DFT results

Crystal & Space group & Method & Clamped-ion permittivity ε∞ computed with the r2SCAN functional & experiment \\
\hline
Nowotny–Juza MgLiAs & - & r²SCAN & 6.79 & - \\
GaO & Pbca & r²SCAN & 4.27 & - \\
MgGaP12ON21 & P21/m & r²SCAN & 4.36 & - \\
chalcopyrite AgGaSe2 & I-42d & r²SCAN & 7.76 & electronic permittivity = 6.8 (chalcopyrite) \\
LiYSnWO6 & P21 & r²SCAN & 5.21 & - \\
Y12O12C4N8TeSe & P-3m1 & r²SCAN & 4.36 & - \\
Ga5In3Zn8O20 & P1 & r²SCAN & 4.04 & - \\
InCdAsTe & Pmn21 & r²SCAN & 10.42 & - \\
Si19C20 & P31m & r²SCAN & 6.64 & - \\
AcAs & Fm-3m & r²SCAN & 13.86 & - \\
Ca2BaLi4Si2N6 & C2/m & r²SCAN & 4.81 & - \\
CsSnF3 & R3m & r²SCAN & 2.69 & - \\
InCdPSe & R3m & r²SCAN & 8.17 & - \\
Al3Li2NaSb2Te2Br2 & P-4m2 & r²SCAN & 5.38 & - \\
IrHfAgS4 & Imma & r²SCAN & 10.00 & - \\
WBeN2 & P63mc & r²SCAN & 10.27 & - \\